First-principles data

Formula & System & Method & Remark & Reactive adsorption energy relative to the gas-phase molecule (negative = exothermic) [eV] \\
\hline
CO adsorbed on Si0.5Ge0.5(100)-(2×1), with one H on each dimer atom & coverage 0.82 per nm², reacted: its C on 1 Ge and 1 Si, inserted into a surface bond, and in the surface 1 Ge-Si bond opened & r2SCAN+rVV10 & not checked against measurements; one random arrangement of the alloy; other products may be lower & -0.23 \\
HCOOH adsorbed on bare Si(100), with buckled dimers (p(2×2)) & coverage 0.85 per nm², reacted: split into CHO2 (on Si) and H (on Si), 1 O-H bond opened & HSE06-D3//r2SCAN+rVV10 & the same calculation in r2SCAN+rVV10 missed its lab check; other products may be lower & -2.54 \\
HfCp2Me2 adsorbed on β-Si3N4(0001) with 6.0 F and 6.0 NH per nm² & coverage 0.67 per nm², reacted: split into HfC11H13F (with F from the surface, unbound) and CH3 (on Si), 1 Hf-C bond opened & r2SCAN+rVV10 & not checked against measurements; other products may be lower & -1.49 \\
Pt(MeCp)Me3 adsorbed on bare Ge(100), with buckled dimers (p(2×2)) & coverage 0.78 per nm², reacted: split into PtC8H13 (on Ge) and CH3 (on Ge), 1 Pt-C bond opened & RPBE-D3//r2SCAN+rVV10 & the same calculation in r2SCAN+rVV10 missed its lab check; other products may be lower & -2.30 \\
atomic N adsorbed on aminated monoclinic HfO2(001), with 3.8 bridging NH2 and 3.8 bridging OH per nm² & coverage 0.95 per nm², reacted: N2H2 (with NH2 from the surface, on Hf) & RPBE-D3//r2SCAN+rVV10 & not checked against measurements; the surface is metastable, as it has a lower form; other products may be lower & -2.91 \\
GaEt3 adsorbed on fluorinated wurtzite ZnO(10-10), with 11.9 F per nm² & coverage 0.75 per nm², reacted: split into GaC4H10 (on F and O) and C2H5 (on Zn), 1 Ga-C bond opened & HSE06-D3//r2SCAN+rVV10 & not checked against measurements; the surface is metastable, as it has a lower form; other products may be lower & -1.70 \\
trimethylsiloxy-functionalized α-cristobalite SiO$_{2}$(101) (2.4 OSiMe3 and 2.4 OH per nm²) with adsorbed ClF$_{3}$ & coverage 0.61 per nm², reacted: split into CH3Cl (with CH3 from the surface, unbound), CH3F (with CH3 from the surface, unbound) and 2 × F (on Si), 3 Cl-F bonds opened & ωB97M-V//r2SCAN+rVV10 & not checked against measurements; one of several forms of this termination; other products may be lower & -9.63 \\
adsorbed Co(CO)$_{3}$(NO) on bare Rh(111) & coverage 1.01 per nm², reacted: split into CoC2NO3 (on Rh) and CO (on Rh), 1 Co-C bond opened & rev-vdW-DF2 & the same calculation in r2SCAN+rVV10 missed its lab check; other products may be lower & -3.78 \\
N adatom on GaN(0001) with 0.75 ML OH and 0.25 ML H$_{2}$O (per top-layer Ga atom) & coverage 0.95 per nm², reacted: NOH2 (with H2O from the surface, on Ga) & rev-vdW-DF2//r2SCAN+rVV10 & not checked against measurements; the slab has an unscreened polarization field; the surface is metastable, as it has a lower form; other products may be lower & -2.55 \\
AlH3(NMe3) adsorbed on Ru(0001), with a quarter layer of O in hcp hollows (2×2) & coverage 0.99 per nm², reacted: split into AlC3H11N (on O and Ru) and H (on Ru), 1 Al-H bond opened & r2SCAN+rVV10 & not checked against measurements; other products may be lower & -4.21 \\
AsH$_{3}$ on the clean bixbyite Y$_{2}$O$_{3}$(111) surface & coverage 0.52 per nm², reacted: split into AsH2 (on Y) and H (on O), 1 As-H bond opened & ωB97M-V//r2SCAN+rVV10 & not checked against measurements; other products may be lower & -2.05 \\
O$_{3}$/freestanding 1L-MoS$_{2}$ with V_S in the top S plane at a concentration of 1 per 16 sites of that plane & coverage 0.72 per nm², reacted: split into O (on Mo) and O2 (unbound), 1 O-O bond opened & rev-vdW-DF2//r2SCAN+rVV10 & not checked against measurements; other products may be lower & -5.67 \\
SiMe3Cl adsorbed on bare rutile TiO2(110) & coverage 0.87 per nm², reacted: split into SiC3H9 (on O) and Cl (on Ti), 1 Si-Cl bond opened & rev-vdW-DF2//r2SCAN+rVV10 & not checked against measurements; depends on the slab's thickness; other products may be lower & -1.50 \\
HF adsorbed on bare θ-TaN(0001), ending in Ta & coverage 1.12 per nm², reacted: split into F (on Ta) and H (on Ta), 1 F-H bond opened & RPBE & the same calculation in r2SCAN+rVV10 missed its lab check; the surface is metastable, as it has a lower form & -2.93 \\
HCl adsorbed on bare Re(0001) & coverage 0.95 per nm², reacted: split into Cl (on Re) and H (on Re), 1 Cl-H bond opened & r2SCAN+rVV10 & this method missed its lab check; other products may be lower & -2.67 \\
MeSH adsorbed on bare RuO2(110) & coverage 0.85 per nm², reacted: split into CH3S (on Ru) and H (on O), 1 S-H bond opened & RPBE & the same calculation in r2SCAN+rVV10 missed its lab check; the slab's magnetism is unchecked; other products may be lower & -1.31 \\